Computed values

## orthorhombic strontium orthosilicate (001)
r2SCAN results
E$_{surf}$: 0.84 J m⁻²

## K4TeO5 in I4, (110) surface
r2SCAN results
E$_{surf}$: 0.36 J m⁻²

## Ta4Ru in I4/m, (211) surface
r2SCAN results
E$_{surf}$: 2.98 J m⁻²

## Cs$_{2}$NaAsBr$_{6}$ (221) in Fm$\bar{3}$m, cubic
r2SCAN+rVV10 results
E$_{surf}$: 0.30 J m⁻²

## Al$_{4}$SnSb$_{2}$Te (102) in I$\bar{4}$2m, tetragonal
r2SCAN+rVV10 results
E$_{surf}$: 0.74 J m⁻²

## LiAg$_{3}$O$_{4}$ (1$\bar{1}$1) in P$\bar{1}$, triclinic
r2SCAN results
E$_{surf}$: 0.70 J m⁻²

## Y3VO6 in R-3, (11-23) surface
r2SCAN results
remark: may be polar
E$_{surf}$: 1.31 J m⁻²

## Hg2ZnSe3 in Imm2, (100) surface
r2SCAN results
E$_{surf}$: 0.24 J m⁻²